Computed values

Crystal  Space group  Functional  Result
Ca3Mg7Ga4  C2/m  r2SCAN  electronic DOS at the Fermi energy 0.42 per eV per atom
NaNi2NpO6  R3  r2SCAN+U  magnitude of the spin contribution to the nickel magnetic moment in the presence of SOC 1.66 μ_B
K2CaHgBr6  R3  r2SCAN+rVV10 shifted to the HSE06 gap  direct absorption onset at α = 1 μm⁻¹ 3.50 eV; calculated optical absorption onset relative to E_g 0.24 eV; direct absorption onset at α = 10 μm⁻¹ 3.79 eV; direct absorption coefficient at 589 nm 0.00 per μm; ideal solar cell efficiency η (thickness L = 0.5 μm, direct absorption) 1.2 %
Y2Fe3CoSi4  P-4m2  r2SCAN  average on-site plus induced spin moment μ_s per Co 0.32 μ_B
La2AuIn8  P4/mmm  r2SCAN  average Bader charge of La 1.24 e; average Bader charge of Au -1.09 e; average Bader charge of In -0.17 e
Yb2RuB6  Pbam  r2SCAN  Yb 5d PDOS per atom integrated over occupied states 2.0; normalized first moment of the occupied Yb 5d projected density of states about E_F -4.50 eV; Yb 4f PDOS per atom integrated over occupied states 13.4; normalized first moment of the occupied Yb 4f projected density of states about E_F -1.24 eV; Ru 4d PDOS per atom integrated over occupied states 7.0; normalized first moment of the occupied Ru 4d projected density of states about E_F -2.98 eV
C10H8ClMnN3O2  P-1  r2SCAN+rVV10  average Bader charge of Mn 1.49 e; average Bader charge of C 0.39 e; average Bader charge of O -1.28 e; average Bader charge of N -1.00 e; average Bader charge of H 0.12 e; average Bader charge of Cl -0.74 e
FeSn4  I4/mmm  r2SCAN  saturation magnetization 0.17 T; spin polarization P at the Fermi energy 10 %
Sc4PdAl12  Im-3m  r2SCAN  atomic volume 17.3 Å³ per atom
Ni9GaB8  Cmcm  r2SCAN  shear modulus 98.4 GPa; tensile modulus 261 GPa; Poisson's ratio 0.33; ρ 7.46 g/cm3; K 251 GPa; A_U 0.11
FeRh3  I4/mmm  r2SCAN  logarithmic derivative of the magnetic moment with respect to volume 0.77; K 243 GPa
Sr3Ni2Sn3  C2/m  r2SCAN  N(E_F) including spin-orbit coupling 0.56 per eV per atom
SrLaAgAu  Amm2  r2SCAN  La 5d PDOS per atom integrated over occupied states 2.3; normalized first moment of the occupied La 5d projected density of states about E_F -1.87 eV; La 4f PDOS per atom integrated over occupied states 0.1; normalized first moment of the occupied La 4f projected density of states about E_F -2.03 eV; Ag 4d PDOS per atom integrated over occupied states 9.8; normalized first moment of the occupied Ag 4d projected density of states about E_F -5.18 eV
RhPtB  Pmn21  r2SCAN  electronic DOS at the Fermi energy 0.33 per eV per atom
LaScMg2  Fm-3m  r2SCAN  shear modulus 25.3 GPa; tensile modulus 63.0 GPa; Poisson's ratio 0.24; ρ 3.54 g/cm3; K 41.1 GPa; A_U 2.3
RbFe(SO4)2  P-3  r2SCAN+U  highest spin moment in any atom-centred sphere 4.07 μ_B